Crystal; Symmetry; Method; Remark; E_form [eV per atom]
MnCoPd2Pt8; I4mm; r2SCAN meta-GGA; -; -0.15
Ta7Ni; Pm-3; SevenNet-0 (machine-learned potential); -; -0.03
Zr3SnN; Cmcm; r2SCAN meta-GGA; -; -1.15
Cd4IrAuIn2; P-6m2; PET-MAD-S 1.6 (machine-learned potential); -; -0.14
In5N2PAs2; R3m; MS0; doubtful: it includes the strain energy of another functional's geometry; 0.08
Hf5Bi4; I4/m; SCAN; doubtful: it includes the strain energy of another functional's geometry; -0.22
NiAl2Se4; C2/m; DFT-LDA; "not the ground state; doubtful: it includes the strain energy of another functional's geometry"; -0.59
Ti5C3P2; R-3m; DFT (PBEsol); -; -1.08
Ni2PtMn; Pmmm; r2SCAN meta-GGA; doubtful; -0.20
Ga6AlN3As4; R3m; PET-OMat-S (machine-learned potential); -; -0.14
TiTa2Mo; F-43m; HSE06 hybrid DFT; doubtful: it includes the strain energy of another functional's geometry; 0.04
Lu4AlSiNO8; P21/c; BLYP; doubtful: it includes the strain energy of another functional's geometry; -3.40